First-principles data

We ran SevenNet-0 (machine-learned potential) on PdNiP (P-62m, #189) and found that its frequency of the lowest Γ-point optical mode (negative values denote imaginary frequencies) is 12.45 cm⁻¹.
When L12 Fe3Ge (-1.6% biaxial strain parallel to (001)) is calculated with HSE06, the calculated VBM–CBM gap is 0.00 eV.
We ran HSE06 on Rb2AgZrOF5 (I4mm, #107) (using the Rb2NaZrOF5 cell parameters) and found that its calculated VBM–CBM gap is 4.56 eV.
We ran AM05 on BaCu2Sb2 (P4/nmm, #129) and found that its average DOS within approximately ±0.2 eV of the Fermi level is 0.348 states/eV per atom.